Q: What does r2SCAN+rVV10 give for NaPb3SbS5 (P1)?
A: The net spin moment is 0.00 μB per atom.

Q: What does HSE06+D3 give for Zn2P2Se6 (C2/m)?
A: The net spin moment is 0.00 μB per atom.

Q: What does r2SCAN+rVV10 give for Nb3O4N2Br (Pmm2)?
A: The calculated bandgap is 1.04 eV.

Q: What does hybrid DFT (HSE06) give for SmOI (P4/nmm) (remark: 4f levels left out)?
A: The calculated minimum direct band gap is 4.70 eV.

Q: What does DFT (PBEsol) give for SrCuSbF (P4/nmm)?
A: The net spin moment is 0.00 μB per atom.

Task: estimate the hybrid DFT (HSE06) result for LiCuGa2Te4 (I-4).
Answer: formation energy with respect to competing phases 6 meV per atom

Q: What does DFT (r2SCAN) give for TaBeAl3C4 (P-3m1)?
A: The incompressibility is 190 GPa.

Task: estimate the a fit to the RPA's screening (on r2SCAN's bands) result for PbI2 (Pnnm).
Answer: inverse range of the dielectric screening 1.09 Å⁻¹

Task: estimate the r2SCAN+rVV10 result for ZrSeS2 (Pm).
Answer: mean atomic volume 21.8 Å³/atom

Task: estimate the r2SCAN+rVV10 result for CsTlO (F-43m).
Answer: net spin moment 0.00 μB per atom

Q: What does DFT (r2SCAN) give for MgRh3 (Imm2)?
A: The calculated bandgap is 0.00 eV.

Q: What does hybrid DFT (HSE06) give for Tl2Sb2TeSe3 (R3m)?
A: The calculated bandgap is 0.44 eV.

Task: estimate the DFT (r2SCAN) result for CaAu2Si2 (I4/mmm).
Answer: electrical resistivity at 300 K 13.4 μΩ·cm

Q: What does G0W0 from r2SCAN give for CsSb(CO3)F2 (P1)?
A: The minimum direct G0W0 band gap (r2SCAN starting point) is 7.23 eV and the lowest direct bandgap relative to the fundamental bandgap (one-shot GW from r2SCAN) is 0.02 eV.

Task: estimate the DFT (r2SCAN) result for Nb2BeB2 (Cmcm).
Answer: density 6.76 g/cm3, formation energy with respect to competing phases 59 meV per atom, E_coh 6.52 eV per atom and DOS at E_F 0.17 per eV per atom

Task: estimate the r2SCAN+rVV10 with independent particles and HSE06's gap, at long wavelengths result for Li11Ta3O9F4 (Cm).
Answer: independent-particle birefringence Δn in the long-wavelength limit 0.302